Compound & System & Method & Remark & Result \\
\hline
the reaction NH3* + F* → NH2* + HF* on Rh(100) & - & r²SCAN+rVV10//rev-vdW-DF2 & not checked against measurements & reaction energy (each species adsorbed separately) 0.40 eV \\
dissociation of adsorbed SiHI$_{2}$ into SiHI* and I* on the Ru/Si-terminated (110) surface of CsCl-type RuSi at an extra Si precoverage of 14.4 nm⁻² & 0.97 nm² cell & optB88-vdW//rev-vdW-DF2 & not checked against measurements; the surface itself rearranges & reaction energy (each species adsorbed separately) -0.25 eV \\
elementary step N$_{2}$H$_{4}$* → NH$_{2}$NH* + H* on the Ir(111) surface precovered by 2.5 Me-amd nm⁻² & 1.61 nm² cell, Me-amd: N,N'-dimethylacetamidinate & RPBE//rev-vdW-DF2 & not checked against measurements & reaction energy (each species adsorbed separately) 0.05 eV \\
Si(111) with a monolayer of H (one on each outermost Si atom) & etch step (*Si)3SiH + Br(g) → (*Si)3Si• + HBr(g) (Br• taking H), 1.15 nm² cell & HSE06-D3(BJ)//r²SCAN+rVV10 & not checked against measurements; without the halogen atom's spin-orbit coupling & reaction energy (from the separated reactants to the separated products) -0.52 eV \\
SiCl$_{2}$CH$_{3}$* → CH$_{3}$* + SiCl$_{2}$* on the Si-terminated HfSi(210) surface (b < c < a) & - & r²SCAN+rVV10//rev-vdW-DF2 & not checked against measurements & reaction energy (each species adsorbed separately) 0.94 eV \\
elementary step Si$_{2}$H$_{6}$(ads) + F(ads) → SiH$_{3}$SiH$_{2}$(ads) + HF(ads) on tetragonal MoSi$_{2}$(112) (Si termination) precovered with 14.5 F nm⁻² & 1.24 nm² cell & optB88-vdW//rev-vdW-DF2 & not checked against measurements; the surface itself rearranges; the layer rearranges into a lower form than its reference; an adsorbed state may be short-lived; the layer rearranges into a higher form than its reference, and a lower one may exist; the layer has a lower arrangement that the search missed; may include a further rebuilding of the surface & reaction energy (each species adsorbed separately) 1.36 eV \\
cleavage of Si$_{3}$H$_{8}$* into SiH$_{3}$SiHSiH$_{3}$* + H* on a Mo$_{3}$Si(110) slab terminated by Si and pre-covered by 3.7 N(CH$_{3}$)$_{2}$ per nm² & 1.35 nm² cell & RPBE//rev-vdW-DF2 & not checked against measurements; the layer rearranges into a higher form than its reference, and a lower one may exist; an adsorbate has partly split; the search may have missed a lower arrangement of the layer & reaction energy (each species adsorbed separately) -0.42 eV \\
the reaction CF2C(O)CHC(CF)O* → CC(O)CHC(CF2)O* + F* on Al/Cu-terminated θ-CuAl2(101) & - & optB88-vdW//rev-vdW-DF2 & not checked against measurements & reaction energy (each species adsorbed separately) -2.30 eV \\
surface reaction CH$_{3}$OH_ads → CH$_{3}$O_ads + H_ads on Ru(0001) with 5.9 × 10¹⁴ cm⁻² of preadsorbed C$_{2}$H$_{5}$ & 1.02 nm² cell & optB88-vdW//rev-vdW-DF2 & not checked against measurements & reaction energy (each species adsorbed separately) -0.32 eV \\
otherwise clean silicon (001)-(2×1) surface whose top atomic layer is germanium & reaction SiH2CH3* → SiH(CH3)* + H* (decomposition of an adsorbed fragment; the group's H moves to a surface Ge atom that is three or more bonds from its site, and its Si atom bonds to a surface Ge atom that is two bonds from its site) at the two atoms of one dimer (Ge-SiH2CH3 and Ge-H), 2.36 nm² cell & rev-vdW-DF2//r²SCAN+rVV10 & not checked against measurements; the reference surface relaxed to a lower form & reaction energy (to the product, at the best site found) -0.12 eV \\
CHCHCHCCH(ads) → CHCCH(ads) + C$_{2}$H$_{2}$(ads) on mixed-terminated (Co/Si) CoSi$_{2}$(110) & - & r²SCAN+rVV10//rev-vdW-DF2 & not checked against measurements & reaction energy (each species adsorbed separately) 0.72 eV \\
N(CH$_{3}$)$_{3}$_ads → CH$_{3}$N(CH$_{2}$)CH$_{3}$_ads + H_ads on aluminum-terminated NiAl(100) & - & optB88-vdW//rev-vdW-DF2 & not checked against measurements & reaction energy (each species adsorbed separately) -0.77 eV \\